Calculated properties

Within PBEsol+SOC, Ti2Te3 (R-3) is found to have a calculated band gap of 0.00 eV.

Within TPSS, ZrRhPdPt (Pmmm) is found to have an E_f of -0.87 eV/atom.

Within PET-OMat-S+D3(BJ) (machine-learned potential), CIP (Pmmn) is found to have a lowest optical phonon frequency at Γ (imaginary shown as negative) of 33.86 1/cm.

Au3PO4 (P-43m) was studied in MS0, where its volume per atom equals 14.7 Å³/atom.

RbHg2InTe4 (I222) was studied in r2SCAN meta-GGA, where its calculated band gap equals 1.60 eV.

Within HISS, CrNi2Ga (P4/mmm) is found to have a calculated band gap of 0.00 eV.

Within MACE-MPA-0 (machine-learned potential), Sn2HfPbO6 (P4mm) is found to have an E_f of -2.09 eV/atom.

CoHfF6 (R-3) was studied in OFR2 (remark: doubtful: the cell isn't fully relaxed), where its volume per atom equals 13.8 Å³/atom.

GaLuO3 (P2/m) was studied in SevenNet-0+D3(BJ) (machine-learned potential) (remark: without LO-TO splitting), where its maximum zone-center phonon frequency (no LO-TO splitting) equals 973 1/cm.

phosphorus(V) iodide (P4/nmm) (at 8 GPa) was studied in r²SCAN+D3(BJ), where its calculated band gap equals 0.00 eV.

Ru3Pt5 (Cmmm) (at the lattice parameters of Ru3Ni5) was studied in mBEEF, where its DOS within ~0.2 eV of EF equals 0.883 states/eV per atom.

Within WC, Ti2TaC (P63/mmc) (at 20 GPa) is found to have a DOS within ~0.2 eV of EF of 0.837 states/eV per atom.

Within HSE06 hybrid DFT, Al6MoO12 (R-3) is found to have a calculated smallest valence-to-conduction band gap at the same k-point of 3.991 eV, an isotropic shear modulus μ (Hill approximation) of 124.0 GPa, a VRH Young's modulus of 317.7 GPa, an elastic stiffness c11 of 405.9 GPa, an elastic stiffness c12 of 141.0 GPa and an elastic stiffness c13 of 177.6 GPa.

LaAgAuGa2 (P4/nmm) was studied in HSEsol, where its calculated band gap equals 0.00 eV.

Within HSE06+D3, fcc argon (Fm-3m) is found to have a ρ_calc of 1.503 g/cc, a mean NN distance of 3.966 Å, an a of 5.609 Å and an average Ar-site bond length (12 nearest neighbors) of 3.966 Å. Measurements on Ar (Fm-3m) find a density of 1636 kg/m³ (solid) and a = 5.311 Å (fcc, solid argon).

Cs3Tl2GaO6 (C2/m) ((010) in-plane biaxial strain of +0.75%) was studied in HLE16, where its electron effective mass equals 0.43 m₀.

Within HSE06 hybrid DFT, TiNbCd8 (P4/m) is found to have a calculated band gap of 0.00 eV.

Sr3Ta2HfO9 (P-3m1) was studied in r2SCAN meta-GGA, where its elastic stiffness c33 equals 274.3 GPa, its elastic stiffness c44 equals 120.1 GPa, its Poisson's ratio (Hill) equals 0.300, its aggregate compressional wave velocity VP equals 6.269 km s⁻¹, its transverse sound velocity vt of the polycrystalline aggregate equals 3.349 km s⁻¹ and its θD^el equals 469.2 K.

Ta3W3Ti2 (Immm) was studied in HSE06 hybrid DFT, where its DOS within ~0.2 eV of EF equals 0.689 states/eV per atom.

Within DFT (PBEsol), Ga6AlN3Sb4 (R3m) is found to have a volume per atom of 20.5 Å³/atom.

ScBiS3 (R3c) was studied in r²SCAN+rVV10, where its electron effective mass equals 0.75 m₀.

Hf5Si2N3 (R-3m) (at the lattice parameters of Hf5Al2N3) was studied in r2SCAN meta-GGA, where its DOS within ~0.2 eV of EF equals 0.302 states/eV per atom.

Within DFT (PBEsol), MoCu3RuNi3 (Amm2) is found to have a volume per atom of 11.9 Å³/atom.

Within r²SCAN+rVV10, C5FeO5 (C2/c) is found to have an electron effective mass of 3.72 m₀.

Within r2SCAN meta-GGA, CaMn3SiGe3O12 (R-3) (at the lattice parameters of CaCu3SiGe3O12) is found to have a net magnetization of 0.75 Bohr magnetons per atom.

Fe6PtGe (P4/mmm) was studied in DFT-LDA, where its calculated band gap equals 0.00 eV.

Sc5GaN6 (C2/m) (+3% biaxial strain in the (001) plane) was studied in HSE06 hybrid DFT (remark: doubtful: two programs disagree under PBEsol), where its ΔE vs. the undeformed cell equals 29.87 meV per atom.

C5H10N2Te2 (C2/c) (at 6 GPa) was studied in r²SCAN+D3(BJ), where its harmonic average of the effective mass of holes over crystal directions equals 0.713 m₀.

Within DFT (PBEsol), MnFe4Co2Pd (I4/mmm) (remark: without LO-TO splitting) is found to have a maximum zone-center phonon frequency (no LO-TO splitting) of 325 1/cm.

Within SevenNet-0+D3(BJ) (machine-learned potential), NaAlS2 (P-3m1) is found to have a bulk modulus of 65 GPa.

Within DFT (PBEsol), Pb4CdSe3Te2 (R-3m) is found to have an electron effective mass of 0.17 m₀.

InFeIr2 (Fm-3m) (at the lattice parameters of MgFeIr2) was studied in DFT (PBEsol), where its mean NN distance equals 2.612 Å and its average In-site bond length (8 nearest neighbors) equals 2.612 Å.